Calculated properties

formula, space group, system, theory, remark, result
cobalt silicide (CoSi2), "Fm-3m, No. 225", "brittle cleavage along a (111) sheet of Sc solutes occupying Co lattice sites, fluorite lattice, Sc sheet at 2.05 per nm² = 1 per 4 2D primitive cells, neutral cell, interplanar spacing at the cut 1.53 Å, Si termination on both cleaved faces", r2SCAN+rVV10 on r2SCAN geometries, not checked against measurements, "change in relaxed cleavage energy per scandium atom (energy of segregation from the crystal to the cleaved surface, negative means embrittlement) -2.21 eV; relative change in relaxed W_sep vs. the pure crystal -18.8 %; relaxed work of separation W_sep (both surfaces combined) 3.12 J/m^2"
Ir, "Fm-3m, No. 225", "brittle cleavage along a (111) sheet of Sc solutes occupying Ir lattice sites, Sc coverage 3.91 atoms nm⁻² or 1 per 4 primitive 1×1 cells, no net cell charge, cleavage through a 2.22 Å interlayer gap", r2SCAN+rVV10 on r2SCAN geometries, the same calculation in r2SCAN missed its lab check, "change in relaxed cleavage energy per scandium atom (energy of segregation from the crystal to the cleaved surface, negative means embrittlement) -0.38 eV; relative change in relaxed W_sep vs. the pure crystal -4.0 %"